crystal, space group, system, theory, remark, result
InGaZnO4, P2/m, "Al on Ga's site next to interstitial O, Ga and Zn ordered in rows, charge -2, atom: Al with 5 O at 1.74 to 2.12 Å, part of the defect", HSE06 ΔSCF on r2SCAN geometries, "such values missed their lab check, which had only other elements", Al 2p core-level binding energy shift relative to substitutional Al on the Ga site in charge state 0 -0.99 eV
wurtzite Al0.75Sc0.25N with Gd on 8.33% of the cation sites, -, "stress-free, one quasi-random Al32Sc12Gd4N48 cell, lowest unconstrained path found for polarization reversal in 48 formula units", r2SCAN+rVV10, not checked against measurements, activation barrier for ferroelectric switching 65.5 meV per formula unit
rutile polymorph of TiO2, -, "(101) film at 0% biaxial strain, space group I212121, the ideal rutile cell's axes, single domain at 0 K and fixed strain", GGA-PBEsol, the same calculation in r2SCAN+rVV10 missed its lab check; its symmetry isn't settled; undoped rutile TiO2 comes out much too soft, "large-signal εr (E ⊥ film plane, ±1 MV/cm) 366; out-of-plane ΔP at 1 MV/cm (stiffer polarity) 32.21 μC cm⁻²; ESD (1 MV/cm, field normal to film, stiffer sense) 10.58 J/cm³"
baddeleyite-type HfO2, -, "Cu_i center, net spin 1 μB at charge 0 and 0 μB at charge -1", DD-r2SCAN, one charge is never the lowest (negative U); the host also self-traps holes; such values missed their lab check, 0 K emission peak width (FWHM) for capture of a VBM hole by the -1 charge state 0.51 eV
non-crystalline In–Ga–Zn oxide with [In]:[Ga]:[Zn] = 1:1:2, -, "Zn atom (bonded to 3 O and 1 H; to 4 O without the defect; 1.69 Å from the defect) at an O vacancy holding one H (charge -1; as H on metal; the missing O was bonded to 1 In, 1 Ga and 2 Zn; nearest metals Zn at 1.9 Å, Zn at 1.9 Å, In at 2.5 Å, Ga at 2.9 Å and In at 3.4 Å)", r²SCAN, "not checked against measurements; a learned potential made the glass; it may ionize in a larger cell; metals trap two of the electrons, and in HSE06 such forms are almost never as stable as charge +1; includes a lasting rearrangement of the glass; without the cell's charged background, about 0.2 eV higher per unit of positive charge; with the core hole its sign may differ", initial-state contribution to the Zn 1s binding energy shift from the average over Zn atoms in the defect-free film 0.65 eV; initial-state Zn 1s core-level shift (CLS) from the same atom's binding energy in the pristine structure 0.69 eV
TiPtSi, Pnma, "r2SCAN structure, axes b < a < c", LAK + Boltzmann transport with a constant mean free path, the same calculation in r2SCAN missed its lab check, apparent carrier concentration from the magnitude of the mean Hall coefficient at 295 K 0.125 ×10²² cm⁻³; Hall mobility per nm of mean free path at 295 K 5.10 cm²/(V s)
H-terminated Ge(001)-(2×1) except at the reaction site, -, "reaction Si2H6(g) → SiH3* + SiH3* (dissociative adsorption; SiH3 goes to the Ge atom and SiH3 to the Sn atom) at the two atoms of one dimer (bare Ge and bare Sn), 2.56 nm² cell", rev-vdW-DF2//r2SCAN+rVV10, r2SCAN+rVV10 missed its lab check on barriers, "forward reaction barrier from the adsorbed state 0.40 eV; apparent activation energy (TS relative to the separated reactants) 0.00 eV; reverse activation energy 1.42 eV; maximum uphill energy along the reaction pathway, from any state to any later one 0.40 eV"
Heusler SnHfNi2, -, r2SCAN structure, LAK, -, "ballistic-limit conductance per cross-sectional area, current crossing the (001) plane 0.504 ×10¹⁵ S/m²; ballistic-limit conductance per cross-sectional area, current crossing the (110) plane 0.522 ×10¹⁵ S/m²; ballistic-limit conductance per cross-sectional area, current crossing the (111) plane 0.546 ×10¹⁵ S/m²"
gaseous CrS3, -, name: chromium trisulfide, ωB97M-V//ωB97X-D3(BJ), spin-contaminated, positive-ion energy change on relaxing from the neutral's geometry (ion undergoes rearrangement) -2.23 eV
alpha-Al2O3, -, N_O center, r²SCAN, this charge state isn't settled, "distance between N and its nearest neighbor O in the +5 charge state 1.28 Å; Δr(N) from the lattice site, q = +5 1.49 Å; distance between N and its nearest neighbor O in the +4 charge state 1.37 Å; Δr(N) from the lattice site, q = +4 1.50 Å; distance between N and its nearest neighbor Al in the +1 charge state 1.93 Å; Δr(N) from the lattice site, q = +1 0.17 Å"
"CO2 adsorbed on Si(100)-(2×1), with one OH and one H on each dimer, and every OH on the same side of the row", -, "coverage 0.85 per nm², reacted: 1 of its O on 1 Si, its C on 1 Si, inserted into a surface bond, and in the surface 1 Si-Si bond opened", ωB97M-V//r2SCAN+rVV10, not checked against measurements; other products may be lower, reactive adsorption energy from the gas (negative if exothermic) -0.83 eV
MeCHO adsorbed on amorphous SiO2 with 4.1 Si-CH3 per nm², -, "coverage 0.69 per nm², reacted: C3H7O (with CH3 from the surface, on Si)", rev-vdW-DF2//r2SCAN+rVV10, "not checked against measurements; one small patch, and a learned potential made the glass; other products may be lower", reactive adsorption energy from the gas (negative if exothermic) -1.81 eV
the reaction Ni(tmeda)Cl* + Al(C2H5)3Cl* → Ni(tmeda)(C2H5)Cl* + Al(C2H5)2Cl* on Al/Ni-terminated NiAl(110), -, tmeda: tetramethylethylenediamine, RPBE//rev-vdW-DF2, this method puts whole depositions too far uphill, "surface reaction energy ΔE, each adsorbate in its own cell 0.02 eV"
beta-Ga2O3, -, "Be_Ga center, tetrahedral Ga site, charge -1, no free-carrier scattering, 1e20 defects/cm³, averaged over directions", PBEsol (partly with r2SCAN force constants) + T-matrix and Boltzmann transport, the same calculation in r2SCAN missed its lab check on dopants that give free carriers; the defect's scattering is probably a little low; the change in the bonds probably reaches beyond the atoms calculated, lattice thermal conductivity κL at 300 K including only the force-constant perturbation of the defect 15.8 W m-1 K-1
"Si–N bond cleavage by H2O, aided by H2PO4⁻(aq), in the Si(NHSiH3)3-NH2 cluster model of silicon nitride", -, "3 further explicit waters, etchant at 1 mol/L, associative path", B3LYP-D4/C-PCM, this method missed its lab check; ωB97M-V's Si-N barriers are far below those from measured etch rates, Gibbs free energy increase at 25 °C between the two points that define the ωB97M-V barrier 55.1 kJ mol⁻¹
polar orthorhombic (Pca21) ZrO2 with La on 3.12% of the cation sites and Ta on 3.12% of the cation sites, -, "stress-free, one quasi-random Zr30LaTaO64 cell, uniform polarization reversal with oxygen crossing the cation planes, through Pbcm", r2SCAN+rVV10, -, cell volume per cation at the saddle point 33.38 Å3; calculated band gap Eg (at the transition state) 4.2 eV
NiSi, Pnma, "interstitial He, under 1 bar of He, if no compound forms", r2SCAN+rVV10 on rescaled r2SCAN geometries, not checked against measurements, log10 of the helium solubility (atoms per host atom) at 100 °C -61.2; log10 of the helium solubility (atoms per host atom) at 400 °C -37.0; log10 of the helium solubility (atoms per host atom) at 800 °C -25.8
amorphous In-Zn oxide (In:Zn = 1:1), -, "In atom (neighbours O at 2.13, 2.14, 2.15, 2.21, 2.23 and 2.40 Å; nearest metal Zn at 3.01 Å; 3.5 Å from the defect) at an O vacancy (charge +1; the missing O was bonded to 3 In; nearest metals In at 1.9 Å, In at 2.1 Å, In at 2.7 Å, Zn at 3.0 Å and Zn at 3.3 Å)", r²SCAN, not checked against measurements; a learned potential made the glass; this method's Ga and In couplings were 30 to 70% too small in two measured radicals; the isotropic part lacks core polarization; this form is never the stable one in HSE06, Fermi contact term for ¹¹⁵In -24.4 MHz; ¹¹⁵In A-tensor principal value (smallest by absolute value) -24.2 MHz; second-strongest principal hyperfine coupling to the indium-115 nucleus -24.5 MHz; ¹¹⁵In HFCC (largest-magnitude principal component) -24.6 MHz
amorphous ternary oxide containing gallium and zinc in a mole ratio of 1 to 2, -, "Ga atom (neighbours O at 1.86, 1.86, 1.87 and 1.89 Å; nearest metal Zn at 3.01 Å; 2.33 Å from the defect) at an O vacancy (charge +1; the missing O was bonded to 2 Ga and 1 Zn; nearest metals Zn at 1.8 Å, Ga at 1.9 Å, Ga at 2.3 Å, Zn at 2.8 Å and Ga at 3.4 Å)", HSE06 on r2SCAN geometries, a learned potential made the glass; it may ionize in a larger cell; this form is never the stable one in HSE06, atomic s spin population ρs in the PAW sphere 0.003 electrons; p contribution to the atom's net spin in its projector augmented-wave (PAW) sphere 0.001 electrons; spin-up minus spin-down d occupation in the atom's PAW sphere 0.001 electrons
Ga3≡N• dangling bond near the SiO2/polar GaN interfaces, -, "1.0 Å into the GaN from interface 2, the N face, (000-1), of GaN against SiO2, total charge 0, reaction: among the atoms of N-H + H′2, a step that breaks H-H and forms N-H and Si-H", RPBE, one path at one site in one model; not checked against measurements, energy change of the reaction (products minus reactants) 0.23 eV
TiCpCl3 adsorbed on N/Ti-terminated TiN(100), -, -, detailed balance with unit sticking on optB88-vdW//rev-vdW-DF2, the same calculation in rev-vdW-DF2 missed its lab check on binding energies, log10 of the desorption rate constant in s⁻¹ at 200 °C -5.3; log10 of the desorption rate constant in s⁻¹ at 300 °C -1.4; log10 of the desorption rate constant in s⁻¹ at 400 °C 1.2
the gas-phase reaction ZrCl3(NEt2) → ZrHCl3 + EtN=CHMe, -, -, ωB97M(2)//PBE0-D3(BJ), not checked against measurements; the saddle lies below the separated products, "HTS − H_reactants at 298 K, single step 171.9 kJ mol⁻¹"
first transition state of Si-Ge bond breaking in the aqueous etching of SiGe by HF (modeled with the Si(OH)3-GeH3 cluster), -, "3 further explicit waters, etchant at 1 mol/L, associative path; at this point: Si-F forms and 2 H transfers", B3LYP-D4/C-PCM, -, "Si–Ge distance to the leaving group 2.394 Å; imaginary-mode frequency νi (magnitude) 422 cm^-1; r(Si–F, forming) 1.926 Å; angle between the forming bond and the leaving-group bond 84 °"
one Zr atom on free-standing graphene with a 21.8° tilt boundary of pentagons and heptagons, -, where it lands, r2SCAN+rVV10, -, QB(Zr) 1.40 e; closest Zr–C distance 2.33 Å